[HSE06 hybrid DFT] Mg₃La₄Sc [P4/mmm], (110) surface, 11.0 Å film (remark: doubtful: the cells may differ in a second way, such as a distortion that only some of them made, so their differences needn't come from the stated change): work function = 2.85 eV
[HSE06 hybrid DFT] Fe₃Ni₈ [C2/m], (110) surface, 9.5 Å film (remark: doubtful: the cells may be in different spin or electronic states, so their differences needn't come from the stated change): work function = 4.05 eV
[HSE06 hybrid DFT] Co₂Pt₂Cu [Imm2], (110) surface, 4.3 Å film (remark: doubtful: the run may have ended in a false, metastable or unconverged electronic or spin state): work function = 5.02 eV
[r2SCAN meta-GGA] RhAl₈ [I4/mmm], (001) surface, 7.9 Å film: work function = 4.43 eV
[r2SCAN meta-GGA] Au₃AgIn₅ [I-4m2], (100) surface, 4.6 Å film: work function = 4.24 eV
[TM] BaPdCuSb₂ [P4/nmm], (100) surface, 4.7 Å film: work function = 3.46 eV
[DFT-LDA] Zr3CoGe2 [Pnma], (001) surface, 10.4 Å film: work function = 4.26 eV
[DFT (PBEsol)] HfAgCuIn, film with its surfaces parallel to the (110) planes, about 14 Å thick, with Au for the outermost Ag: work function = 4.54 eV
[r2SCAN meta-GGA] SiC [Amm2], (010) surface, 9.4 Å film: work function = 4.51 eV [measured: SiC (4H, P63mc): work function = 4.5 eV]
[HSE06 hybrid DFT] BaRh4Sn6 [I-42m], (001) surface, 14.4 Å film: work function = 4.25 eV
[DFT (PBEsol)] Ti₆GeSi₂ [P-62m], (10-10) surface, 5.9 Å film: work function = 4.10 eV
[DFT (PBEsol)] Ti₄CuSi₄ [C2/m], (010) surface, 7.2 Å film: work function = 4.23 eV
[HSE06 hybrid DFT] TiTaWAl [P4mm], (110) surface, 11.5 Å film: work function = 4.88 eV
[DFT (PBEsol)] Nb₅Te [Cmmm], (010) surface, 20.6 Å film: work function = 4.92 eV
[HSE06 hybrid DFT] RuIr₅ [P4/mmm], (110) surface, 5.7 Å film: work function = 5.29 eV
[r2SCAN+SOC] Ti₄AuZnC₂ [P-6m2], (11-20) surface, 7.6 Å film: work function = 3.43 eV